{"compound": "orthorhombic lithium trisilicate", "space_group": "Pbcm", "system": "uniaxially strained by +1.6% along [100], zero transverse strain", "method": "r2SCAN+rVV10", "remark": "doubtful", "directional harmonic mean hole mass ⟨1/m_h*⟩⁻¹ [m_e]": 4.550}
{"compound": "rhombohedral SrTl₂MoWO₈", "space_group": "R3m", "method": "GAM", "directional harmonic mean hole mass ⟨1/m_h*⟩⁻¹ [m_e]": 1.295}
{"compound": "cubic Ba₂GaSbO₆", "space_group": "Fm-3m", "method": "DFT (PBEsol)", "remark": "doubtful", "directional harmonic mean hole mass ⟨1/m_h*⟩⁻¹ [m_e]": 0.969}
{"compound": "C3IN", "space_group": "P21/m", "system": "at 3 GPa", "method": "rev-vdW-DF2", "remark": "doubtful", "directional harmonic mean hole mass ⟨1/m_h*⟩⁻¹ [m_e]": 2.196}
{"compound": "CaSbO3", "space_group": "C2/m", "system": "on the lattice of SrSbO3", "method": "r2SCAN meta-GGA", "remark": "doubtful", "directional harmonic mean hole mass ⟨1/m_h*⟩⁻¹ [m_e]": 1.089}
{"compound": "monoclinic C₄H₉NO₄Se", "space_group": "Pc", "system": "at a pressure of 1 GPa", "method": "rVV10", "directional harmonic mean hole mass ⟨1/m_h*⟩⁻¹ [m_e]": 1.926}
{"compound": "monoclinic strontium yttrium tantalate", "space_group": "P2₁/c", "system": "at a pressure of 8 GPa", "method": "r2SCAN meta-GGA", "remark": "doubtful", "directional harmonic mean hole mass ⟨1/m_h*⟩⁻¹ [m_e]": 3.274}
{"compound": "BaSr2Lu2O6", "space_group": "I4/mmm", "method": "r2SCAN meta-GGA", "directional harmonic mean hole mass ⟨1/m_h*⟩⁻¹ [m_e]": 1.735}
{"compound": "anticotunnite lithium oxide", "system": "uniaxially strained by +1.5% along [001]", "method": "DFT (PBEsol)", "remark": "doubtful", "directional harmonic mean hole mass ⟨1/m_h*⟩⁻¹ [m_e]": 1.501}
{"compound": "MgCs2SiTeSe3", "space_group": "Cm", "method": "DFT (PBEsol)", "directional harmonic mean hole mass ⟨1/m_h*⟩⁻¹ [m_e]": 0.556, "50th-percentile optical transition energy [eV]": 5.487, "Hill shear modulus [GPa]": 10.05, "isotropic Young's modulus in the Voigt–Reuss–Hill (VRH) scheme [GPa]": 25.84, "ν_H": 0.286}
{"compound": "rhombohedral strontium lutetium hafnium oxide (SrLu₂HfO₆)", "space_group": "R-3", "system": "+2% biaxial strain in (0001), no Poisson relaxation", "method": "DFT (PBEsol)", "remark": "doubtful", "directional harmonic mean hole mass ⟨1/m_h*⟩⁻¹ [m_e]": 3.212}
{"compound": "C2H6Zn", "space_group": "P21/c", "method": "r2SCAN+D3(BJ)", "remark": "doubtful", "directional harmonic mean hole mass ⟨1/m_h*⟩⁻¹ [m_e]": 2.307}
{"compound": "Li2PbF6", "space_group": "P-31m", "method": "r2SCAN meta-GGA", "remark": "doubtful", "directional harmonic mean hole mass ⟨1/m_h*⟩⁻¹ [m_e]": 5.517}
{"compound": "trigonal LaYSn₂Sb₂O₁₂", "space_group": "P31m", "system": "+2.25% biaxial strain in (0001), no Poisson relaxation", "method": "DFT (PBEsol)", "remark": "doubtful", "directional harmonic mean hole mass ⟨1/m_h*⟩⁻¹ [m_e]": 3.734}
{"compound": "Ba3Sr2CdO6", "space_group": "C2", "method": "DFT (PBEsol)", "remark": "doubtful", "directional harmonic mean hole mass ⟨1/m_h*⟩⁻¹ [m_e]": 2.437}
{"compound": "C2H2N2Se", "space_group": "Pnma", "method": "DFT-LDA", "directional harmonic mean hole mass ⟨1/m_h*⟩⁻¹ [m_e]": 2.757}